Calculated properties

Q: What does r2SCAN give for Ta$_{4}$Nb$_{3}$Co$_{6}$ (R$\bar{3}$m)?
A: The total spin moment (SOC included) is 1.12 μB per formula unit.

Task: estimate the r²SCAN+rVV10 result for Tl$_{2}$U$_{3}$S$_{8}$ (C2/m).
Answer: total spin moment (SOC included) 1.84 μB per formula unit

Q: What does r²SCAN+rVV10 give for AgMg$_{2}$SnSe$_{4}$ (I$\bar{4}$2m)?
A: The total spin moment (SOC included) is 0.87 μB per formula unit.

Task: estimate the r2SCAN result for Ca6Ga2Sb (Immm).
Answer: total spin moment (SOC included) 1.13 μB per formula unit

Task: estimate the r2SCAN result for La$_{6}$Ga$_{2}$Sn (Immm).
Answer: total spin moment (SOC included) 0.67 μB per formula unit

Task: estimate the r2SCAN result for Ti$_{4}$Ir$_{2}$N (Fd$\bar{3}$m).
Answer: total spin moment (SOC included) 0.11 μB per formula unit

Q: What does r2SCAN give for La$_{4}$SnCSb (Cmcm)?
A: The total spin moment (SOC included) is 0.37 μB per formula unit.

Task: estimate the r2SCAN result for La$_{4}$Au$_{3}$Ge (Pmm2).
Answer: total spin moment (SOC included) 0.00 μB per formula unit